DFT results

Crystal & Space group & System & Theory & Remark & Result \\
\hline
K$_3$RbSn$_2$As$_4$ & Cm, No. 8 & - & HSE06 hybrid DFT & - & volume 35 Å³/atom \\
AgInTe$_2$ & I$\bar{4}$2d, No. 122 & +2.25% uniaxial strain along [110] & r2SCAN+rVV10 & - & energy relative to the unstrained cell 1.968 meV/atom; uniaxial stress, positive in tension 0.839 GPa \\
LaAl$_2$LuO$_6$ & P3m1, No. 156 & - & MACE-MPA-0 (machine-learned potential) & doubtful: the cell is unstable against strain in DFT & bulk modulus 77 GPa \\
Mg$_2$CuGaS$_4$ & I$\bar{4}$2m, No. 121 & - & DFT (PBEsol) & - & energy of formation -1.0 eV/atom \\
Sr2AlO4 & I4/mmm & - & DFT-LDA & doubtful: the average over energy may be far from the value at the Fermi level itself, and can even change the other way & density of states within about 0.2 eV of the Fermi level 1.032 states/eV per atom \\
CuAlSn$_2$O$_6$ & R3, No. 146 & - & r2SCAN+rVV10 & - & volume 11 Å³/atom \\
BaPdZnIn & R3m & - & DFT (PBEsol) & - & density of states within about 0.2 eV of the Fermi level 0.560 states/eV per atom; mean Fermi velocity 4.642 10⁵ m/s \\
CsRbNa2Se2 & P4mm & - & PET-OMat-S+D3(BJ) (machine-learned potential) & - & shear modulus (Hill average) 10.23 GPa; Young's modulus (Hill average) 26.29 GPa; elastic constant C11 36.36 GPa; elastic constant C12 8.60 GPa; elastic constant C13 15.71 GPa; elastic constant C33 30.78 GPa \\
MgPb$_2$Sn$_3$Te$_6$ & C2/m, No. 12 & - & HSE06 hybrid DFT & - & theoretical band gap 0.9 eV \\
MnOsAl & P4/nmm, No. 129 & - & HSE06 hybrid DFT & - & theoretical band gap 0.0 eV \\
CuNiGe$_3$O$_8$ & Cm, No. 8 & -0.75% biaxial strain in the (100) plane & r2SCAN meta-GGA & - & volume 10 Å³/atom \\
WMn2Si & Fm-3m & - & r2SCAN meta-GGA & - & density of states within about 0.2 eV of the Fermi level 0.326 states/eV per atom; mean Fermi velocity 2.180 10⁵ m/s; shear modulus (Hill average) 157.5 GPa; Young's modulus (Hill average) 402.2 GPa; elastic constant C11 507.9 GPa; elastic constant C12 196.9 GPa \\
MgZn3Se2Te2 & Pm & on the lattice of CdZn3Se2Te2 & HSE06 hybrid DFT & - & theoretical smallest direct gap 1.785 eV \\
Tl$_2$PBi & I$\bar{4}$2d, No. 122 & on the lattice of In2PBi & r2SCAN meta-GGA & - & mean distance to the nearest neighbour 2.663 Å; mean distance from the Tl site to its 4 nearest neighbours 2.742 Å \\
NaMgRhH$_6$ & F$\bar{4}$3m, No. 216 & - & r2SCAN meta-GGA & - & energy of formation -0.4 eV/atom \\
MgCdZn$_2$TeSe$_3$ & Cm, No. 8 & - & PET-OMAD-S (machine-learned potential) & - & volume 26 Å³/atom \\